Calculated properties

Calculations on the barium silver selenide BaAg2Se2 (P-3m1) with r2SCAN+rVV10 yield a minimum silver–selenium bond distance d_min of 2.74 Å and a minimum barium–selenium bond distance d_min of 3.23 Å.
With r²SCAN, we obtain for La4Co3C5 (C2/m) a nearest-neighbour C–C distance of 1.34 Å, a minimum cobalt–carbon bond distance d_min of 1.80 Å and a minimum lanthanum–carbon bond distance d_min of 2.57 Å.
With r2SCAN+rVV10, we obtain for C14H15N3O5S2 (P1) a minimum carbon–sulfur bond distance d_min of 1.73 Å.
Calculations on BaAg2Al (P63/mmc) with r²SCAN yield a minimum silver–aluminum bond distance d_min of 2.71 Å and a minimum barium–silver bond distance d_min of 3.39 Å.
With r²SCAN, we obtain for La2Pt3CuSi4 (P-4m2) a minimum platinum–silicon bond distance d_min of 2.44 Å, a minimum copper–silicon bond distance d_min of 2.49 Å and a minimum lanthanum–silicon bond distance d_min of 3.25 Å.
With r²SCAN, we obtain for the barium manganese ruthenium arsenide BaMnRuAs2 (I-4m2) a minimum manganese–arsenic bond distance d_min of 2.46 Å, a minimum ruthenium–arsenic bond distance d_min of 2.46 Å and a minimum barium–arsenic bond distance d_min of 3.42 Å.
Calculations on the barium ruthenium gallium phosphide BaRuGaP (P4/nmm) with r²SCAN yield a minimum ruthenium–phosphorus bond distance d_min of 2.32 Å, a nearest-neighbour Ga–Ga distance of 2.83 Å and a minimum barium–phosphorus bond distance d_min of 3.34 Å.
With r²SCAN, we obtain for the magnesium nickel ruthenium germanide MgNiRuGe (F-43m) a minimum magnesium–nickel bond distance d_min of 2.57 Å, a minimum magnesium–ruthenium bond distance d_min of 2.57 Å and a minimum nickel–germanium bond distance d_min of 2.57 Å.
Calculations on Y2UPuO8 (Pmmm) with r²SCAN yield a minimum uranium–oxygen bond distance d_min of 2.17 Å, a minimum plutonium–oxygen bond distance d_min of 2.30 Å and a minimum yttrium–oxygen bond distance d_min of 2.31 Å.
With r2SCAN+rVV10, we obtain for the lanthanum yttrium phosphide La3YP4 (Cmmm) a minimum yttrium–phosphorus bond distance d_min of 2.92 Å and a minimum lanthanum–phosphorus bond distance d_min of 2.98 Å.
Calculations on the cesium potassium tin chloride CsK2Sn2Cl7 (Imm2) with r2SCAN+rVV10 yield a minimum tin–chlorine bond distance d_min of 2.51 Å, a minimum potassium–chlorine bond distance d_min of 2.91 Å and a minimum cesium–chlorine bond distance d_min of 3.70 Å.
Calculations on C17H17NO2S (P-1) with r2SCAN+rVV10 yield a minimum carbon–hydrogen bond distance d_min of 1.08 Å, a nearest-neighbour C–C distance of 1.36 Å, a minimum carbon–nitrogen bond distance d_min of 1.42 Å and a minimum oxygen–sulfur bond distance d_min of 1.43 Å.
Calculations on C9H12Cl2CuN4 (P-1) with r2SCAN+rVV10 yield a minimum nitrogen–hydrogen bond distance d_min of 1.03 Å, a minimum carbon–hydrogen bond distance d_min of 1.08 Å, a minimum carbon–nitrogen bond distance d_min of 1.33 Å, a minimum copper–nitrogen bond distance d_min of 1.94 Å, a minimum hydrogen–chlorine bond distance d_min of 2.15 Å and a minimum copper–chlorine bond distance d_min of 2.21 Å.
Calculations on intermetallic Ba2PtAuZn6 (Fm-3m) with r²SCAN yield a minimum platinum–zinc bond distance d_min of 2.43 Å, a minimum gold–zinc bond distance d_min of 2.49 Å and a minimum barium–zinc bond distance d_min of 3.48 Å.
With r²SCAN, we obtain for ordered K0.25Na0.75CdF3 (Im-3) a minimum cadmium–fluorine bond distance d_min of 2.22 Å, a minimum sodium–fluorine bond distance d_min of 2.24 Å and a minimum potassium–fluorine bond distance d_min of 2.97 Å.
With r²SCAN, we obtain for intermetallic Mg2Ir (I4/mmm) a minimum magnesium–iridium bond distance d_min of 2.68 Å.
Calculations on the yttrium iron cobalt silicide Y2Fe3CoSi4 (P-4m2) with r²SCAN yield a minimum cobalt–silicon bond distance d_min of 2.25 Å, a minimum iron–silicon bond distance d_min of 2.25 Å and a minimum yttrium–silicon bond distance d_min of 3.02 Å.
Calculations on the calcium platinum silicide CaPt2Si2 (P4/nmm) with r²SCAN yield a minimum platinum–silicon bond distance d_min of 2.41 Å and a minimum calcium–platinum bond distance d_min of 3.18 Å.
With r²SCAN, we obtain for Ag2FeGeS4 (I-42m) a minimum germanium–sulfur bond distance d_min of 2.25 Å, a minimum iron–sulfur bond distance d_min of 2.33 Å and a minimum silver–sulfur bond distance d_min of 2.54 Å.
Calculations on C10H10Ag3N3O12S2 (Pc) with r2SCAN+rVV10 yield a minimum oxygen–sulfur bond distance d_min of 1.46 Å and a minimum silver–oxygen bond distance d_min of 2.34 Å.
With r²SCAN, we obtain for the yttrium iridium palladium carbide Y2IrPdC (P4/mmm) a minimum iridium–carbon bond distance d_min of 1.90 Å, a minimum yttrium–carbon bond distance d_min of 2.49 Å and a minimum yttrium–palladium bond distance d_min of 3.13 Å.
Calculations on the manganese cobalt boride MnCoB (Pmma) with r²SCAN yield a nearest-neighbour B–B distance of 1.84 Å, a minimum cobalt–boron bond distance d_min of 2.06 Å and a minimum manganese–boron bond distance d_min of 2.21 Å.
Calculations on intermetallic Pd2PtAl (Fmmm) with r²SCAN yield a minimum palladium–aluminum bond distance d_min of 2.51 Å and a minimum platinum–aluminum bond distance d_min of 2.51 Å.
Calculations on Cu2ZrTeS2 (C2/m) with r²SCAN yield a minimum copper–sulfur bond distance d_min of 2.18 Å, a minimum zirconium–sulfur bond distance d_min of 2.43 Å and a minimum copper–tellurium bond distance d_min of 2.62 Å.
With r²SCAN, we obtain for intermetallic Sc2CoNi (Fm-3m) a minimum scandium–cobalt bond distance d_min of 2.73 Å and a minimum scandium–nickel bond distance d_min of 2.73 Å.
With r²SCAN, we obtain for intermetallic TaCrMn (Imma) a nearest-neighbour Cr–Cr distance of 2.41 Å, a minimum chromium–manganese bond distance d_min of 2.44 Å and a minimum tantalum–chromium bond distance d_min of 2.84 Å.
With r2SCAN+U, we obtain for the calcium plutonium oxide CaPu4O12 (C2/m) a minimum plutonium–oxygen bond distance d_min of 1.83 Å and a minimum calcium–oxygen bond distance d_min of 2.42 Å.
With r2SCAN+rVV10, we obtain for C8H5CuN2O2 (P21/c) a minimum nitrogen–hydrogen bond distance d_min of 1.02 Å, a minimum carbon–hydrogen bond distance d_min of 1.08 Å, a minimum carbon–oxygen bond distance d_min of 1.25 Å, a minimum carbon–nitrogen bond distance d_min of 1.33 Å, a nearest-neighbour C–C distance of 1.38 Å and a minimum copper–nitrogen bond distance d_min of 1.89 Å.
Calculations on Sc2Pt2Zn (Immm) with r²SCAN yield a minimum platinum–zinc bond distance d_min of 2.57 Å and a minimum scandium–platinum bond distance d_min of 2.73 Å.
With r2SCAN+U, we obtain for Li12Mo5O17 (P-1) a minimum molybdenum–oxygen bond distance d_min of 1.80 Å and a minimum lithium–oxygen bond distance d_min of 1.92 Å.
Calculations on Rb2WO2F4 (C2/m) with r²SCAN yield a minimum tungsten–oxygen bond distance d_min of 1.81 Å, a minimum tungsten–fluorine bond distance d_min of 1.92 Å and a minimum rubidium–fluorine bond distance d_min of 2.98 Å.
With r2SCAN+rVV10, we obtain for Ag3Te2Cl (P-1) a minimum silver–chlorine bond distance d_min of 2.57 Å and a minimum silver–tellurium bond distance d_min of 2.70 Å.